* ZrNbGa (I4/mmm), +1% uniaxial strain along [110]: r²SCAN average volume per atom 19.0 Å^3/atom
* SrCaLa2Ag2S6 (Pm): HSE average volume per atom 24.5 Å^3/atom
* Cu2Al3 (P-3m1): r²SCAN average volume per atom 14.5 Å^3/atom
* CaSnBr4 (C2/m): r2SCAN+rVV10 average volume per atom 33.1 Å^3/atom
* Cs2BaPb2Te4 (C2/m): PET-OMat-S (machine-learned potential) average volume per atom 46.5 Å^3/atom
* AlB2N2P (P3m1): HSE lowest photon energy hν with α ≥ 10 μm⁻¹ 4.260 eV, reflectivity R(λ = 589 nm) 18.26 %, index of refraction at 589 nm 2.493, 589 nm extinction coefficient 0.000, index of refraction at 193 nm 2.866, 193 nm extinction coefficient 0.641
* Ga4Al2PSb5 (P3m1): MS2 (remark: doubtful: it includes the strain energy of another functional's geometry) enthalpy of formation -0.19 eV/atom
* CdZn3S2Te2 (R3m): PET-MAD-S 1.6 (machine-learned potential) polycrystalline shear modulus in the Voigt-Reuss-Hill approximation 22.65 GPa, isotropic Young's modulus in the Voigt–Reuss–Hill (VRH) scheme 59.54 GPa, C11 85.47 GPa, C12 34.73 GPa, C13 33.35 GPa, C33 110.4 GPa
* Be2Zn2STe3 (R3m): DSH computed minimum direct energy gap 2.184 eV
* SmRhP (I41md): HSE12s total magnetic moment per atom 1.70 μ_B/atom
* Fe4Ir3Ni (I4/mmm): GGA-PBEsol (remark: not the ground state) average volume per atom 12.1 Å^3/atom
* Ag2Cu2AlInGa2Se4Te4 (C2), +1% biaxial strain in the (100) plane: GGA-PBEsol strain energy 1.448 meV atom⁻¹, average in-plane stress (tensile positive) 0.931 GPa